{"compound": "RbYIn2Cl6", "space_group": "R3, #146", "method": "HSE06", "computed max. energy gap near EF [eV]": 4.348, "computed HOMO-LUMO gap [eV]": 4.348}
{"compound": "PdPtSn4", "space_group": "P4/mmm, #123", "method": "PBEsol", "near-Fermi-level density of states (DOS, window half-width ≈ 0.4 eV) [states/eV per atom]": 0.421, "mixing enthalpy with respect to Fm-3m PtSn2 and Fm-3m PdSn2 [meV atom⁻¹]": 3.864}
{"compound": "ZrCr3Mo3P4", "space_group": "P-6m2", "method": "SevenNet-l3i5 (machine-learned potential)", "arithmetic mean of the Voigt and Reuss shear moduli [GPa]": 62.82, "Young's modulus (Voigt–Reuss–Hill average) [GPa]": 171.2, "second-order elastic constant C11 [GPa]": 273.7, "second-order elastic constant C12 [GPa]": 172.1, "second-order elastic constant C13 [GPa]": 174.9, "second-order elastic constant C33 [GPa]": 276.8}
{"compound": "K2Li2SnTe4 (110)", "space_group": "Fmm2, #42", "system": "8.6 Å film", "method": "MACE-MPA-0+D3(BJ) (machine-learned potential)", "surface energy σ [J/m2]": 0.31}
{"compound": "Ag2HgSiS2Se2", "space_group": "C2, #5", "system": "Se-site Sb (SbSe), 1 in 8", "method": "WC", "remark": "doubtful: it includes the strain energy of another functional's geometry", "substitutional energy [eV]": 1.29}
{"compound": "CuMoO4", "space_group": "Cmcm, #63", "method": "PBEsol", "arithmetic mean of the Voigt and Reuss shear moduli [GPa]": 32.29, "Young's modulus (Voigt–Reuss–Hill average) [GPa]": 83.82, "largest atomic spin magnetic moment [μ_B]": 0.625, "Voigt-Reuss-Hill Poisson ratio ν_VRH": 0.298, "speed of sound (longitudinal, polycrystalline) [km/s]": 4.795, "transverse wave speed cT in a polycrystalline solid [km/s]": 2.572}
{"compound": "SrCa2YPt", "space_group": "P4/mmm", "method": "HSE06", "near-Fermi-level density of states (DOS, window half-width ≈ 0.4 eV) [states/eV per atom]": 0.648}
{"compound": "FrGaP (100)", "space_group": "Immm, #71", "system": "7.7 Å film", "method": "HSE06", "ionization potential [eV]": 2.76}
{"compound": "YScGa", "space_group": "P4/nmm", "method": "optB86b-vdW+U", "near-Fermi-level density of states (DOS, window half-width ≈ 0.4 eV) [states/eV per atom]": 1.251}
{"compound": "C3Se2Cl4", "space_group": "P21/m", "system": "neutral Se vacancy, 36-atom cell, from the pure elements", "method": "HSE06+D3(BJ)", "remark": "doubtful: it includes the strain energy of another functional's geometry", "formation energy [eV]": 1.94}
{"compound": "AuSO4", "space_group": "I-4, #82", "method": "r2SCAN", "length of lattice vector a [Å]": 6.007, "lattice parameter c [Å]": 4.415, "ρ_calc [g/cm3]": 6.108, "average nearest-neighbor distance [Å]": 1.597, "avg. distance from S to its 4 NNs [Å]": 1.483}
{"compound": "zircon-type HfSiO4", "system": "Hf-site Ru (RuHf), 1 in 8", "method": "r²SCAN+rVV10", "net μ_spin per cell [μ_B]": 4, "largest atomic spin magnetic moment [μ_B]": 2.605}
{"compound": "Mg2Cd3Zn3S8", "space_group": "Pm", "system": "neutral Cd vacancy (site 1 of 3), 32-atom cell", "method": "PBEsol", "remark": "doubtful: the moment doesn't fit the electron count, so bands are partly filled on this k-mesh", "net μ_spin per cell [μ_B]": 1.035, "largest atomic spin magnetic moment [μ_B]": 0.183}
{"compound": "LaZnGa3", "space_group": "I-4m2", "method": "r2SCAN", "computed band gap Eg [eV]": 0.00}
{"compound": "AgCuAu2Sn2", "space_group": "Cmme, #67", "method": "PBEsol", "bulk modulus B [GPa]": 103}
{"compound": "TaCo4Al3 (100)", "space_group": "I4/mmm, #139", "system": "8.2 Å film", "method": "HSE12", "remark": "doubtful: it includes the strain energy of another functional's geometry", "surface energy σ [J/m2]": 1.98}
{"compound": "Rb2Na2Mg3CdBi4", "space_group": "Fmm2, #42", "method": "PET-MAD-S 1.6 (machine-learned potential)", "formation enthalpy [eV/atom]": -0.52}
{"compound": "In3Ga5N8", "space_group": "Pm", "system": "neutral Ga vacancy (site 4 of 5), 32-atom cell", "method": "r²SCAN+D3(BJ)", "net μ_spin per cell [μ_B]": 3, "largest atomic spin magnetic moment [μ_B]": 0.662}
{"compound": "CrZrTaC3 (010)", "space_group": "Imm2, #44", "system": "8.9 Å film", "method": "HSE06", "remark": "doubtful: it includes the strain energy of another functional's geometry", "surface energy σ [J/m2]": 1.66}
{"compound": "D022 NbAl3", "method": "SG4", "near-Fermi-level density of states (DOS, window half-width ≈ 0.4 eV) [states/eV per atom]": 0.172}
{"compound": "perovskite ScCrO3 (001)", "system": "7.5 Å film", "method": "PBEsol", "remark": "not the ground state", "net spin moment [μ_B/atom]": 0.60}
{"compound": "SmZn2Al2", "space_group": "I4/mmm", "system": "neutral Al-on-Sm antisite, 25-atom cell, from the pure elements", "method": "SevenNet-0 (machine-learned potential)", "remark": "not the ground state", "formation energy [eV]": 2.80}
{"compound": "ZrSn3Te7S", "space_group": "Pm, #6", "method": "MACE-MPA-0 (machine-learned potential)", "remark": "doubtful: it includes the strain energy of another functional's geometry", "mixing enthalpy with respect to P2/m ZrSn3S8 and P2/m ZrSn3Te8 [meV atom⁻¹]": 7.145}
{"compound": "BeHgS2 (100)", "space_group": "Pmn2_1, #31", "system": "7.4 Å film", "method": "LDA", "ionization potential [eV]": 6.30}